PdAg₃, (100) surface slab, about 10 Å thick; GGA-PBEsol; workfunction: 4.62 eV
zincblende aluminum arsenide; GGA-PBE; cell length a: 5.734 Å; vs measured: a = 5.66 Å (298 K)
tetragonal CoCu₂ (001) (I4/mmm), 11.0 Å film; GGA-PBEsol; surface energy γ: 1.89 J/m²
tetragonal SrCu₂As₂ (101) (I4/mmm), 3.9 Å film; RPBE; D(E) averaged from about 0.2 eV below to about 0.2 eV above EF: 0.339 states/eV per atom
rhombohedral In₄AlP₃As₂ (R3m); PET-OMAD-S+D3(BJ) (machine-learned potential); V/N: 24.7 Å³ per atom
orthorhombic TaVO₅ (Pnma), Ti(V) center, 1 in 4; HSE (remark: doubtful); calculated widest DOS gap near the Fermi level EF: 2.554 eV
rhombohedral PtAg₃Cu₄ (11-20) (R3m), 4.1 Å film; LDA (remark: doubtful); D(E) averaged from about 0.2 eV below to about 0.2 eV above EF: 0.431 states/eV per atom
cubic nickel disilicide (Fm-3m); LDA; D(E) averaged from about 0.4 eV below to about 0.4 eV above EF: 0.281 states/eV per atom
monoclinic HfZr (C2/m); PET-OMAD-S (machine-learned potential); ΔH_mix from the P63/mmc end members Hf and Zr: -0.909 meV per atom
TiMo5 (P4/mmm); MACE-MPA-0 (machine-learned potential); V/N: 15.8 Å³ per atom
rhombohedral Li₅Bi (10-10) (R32), 7.6 Å film; GGA-PBE; mean NN distance: 2.811 Å; z_max − z_min of the slab's atomic positions: 6.910 Å; shortest interatomic distance d_min: 2.563 Å
tetragonal Cu₂TlSe₂ (100) (I4/mmm), 3.8 Å film; GGA-PBEsol; calculated band gap: 0.00 eV